{"compound": "MgTiRuS₄", "space_group": "No. 74", "method": "r²SCAN", "shear modulus [GPa]": 26, "Young's modulus [GPa]": 72}
{"compound": "Co₃NiSi₈", "space_group": "No. 221", "method": "r²SCAN", "shear modulus [GPa]": 86, "Young's modulus [GPa]": 225}
{"compound": "Li₂Ge₃B₁₂", "space_group": "No. 131", "method": "r²SCAN", "shear modulus [GPa]": 110, "Young's modulus [GPa]": 264}
{"compound": "Ca₃Ta₂Nb₄O₁₂", "space_group": "No. 25", "method": "r²SCAN", "shear modulus [GPa]": 89, "Young's modulus [GPa]": 227}